When NaAuSe₂ (No. 12) is calculated with DFT (PBEsol), the mean distance from the Se site to its 2 nearest neighbours is 2.494 Å.